Computed values

r²SCAN predicts that Ir₂Pd₂CoNi₃Si₄ (#42) (Fmm2 ordering) has a theoretical E_g of 0.00 eV. Measurements on NaCl (NaCl structure, Fm-3m) find a band gap of 8.6 eV. TASK predicts that table salt (#160) has a theoretical E_g of 8.58 eV. HSE gives Rb₃Nb₂S₁₁ (#15) a theoretical E_g of 2.38 eV. r²SCAN predicts that BaLi₄As₂ (#166) (keeping the BaLi₄Sb₂ lattice) has a theoretical E_g of 1.19 eV. GGA-PBEsol gives Cd₂Al₃GaTe₈ (#5) (keeping the Mg₂Al₃GaTe₈ lattice) a theoretical E_g of 1.43 eV. LDA predicts that FeCo3B4 (Pm) (remark: doubtful: it includes the strain energy of another functional's geometry) has an E_f of -0.48 eV per atom. GGA-PBEsol predicts that FeNi₂Ag (#123) has a mean atomic volume of 12.2 Å^3/atom. PET-OMat-S (machine-learned potential) predicts that MoAlGe (I4mm) has a K_0 of 151 GPa. MACE-MPA-0+D3(BJ) (machine-learned potential) gives 1T-hafnium diselenide (#164) a mean atomic volume of 23.9 Å^3/atom. vdW-DF gives SrMgZnF₆ (#149) ((0001)-plane biaxial strain: -0.5%) a theoretical minimum direct band gap of 5.938 eV. r²SCAN predicts that La₃Y₃P₂As₄ (#5) (+1.5% strain applied along the [010] axis) has an a-axis lattice constant of 7.292 Å, a lattice parameter b of 12.85 Å, a lattice parameter c of 7.291 Å, a crystallographic density D_x of 5.400 g/cm3, a mean nearest-neighbour distance of 2.946 Å and a min. As–1NN distance of 2.925 Å. rev-vdW-DF2 predicts that alpha-nitrogen (N) (at p = 1.5 GPa) (remark: doubtful: the pseudopotential, basis or grid may have caused an error) has a m_h* (harmonic average over directions) of 6.665 m0.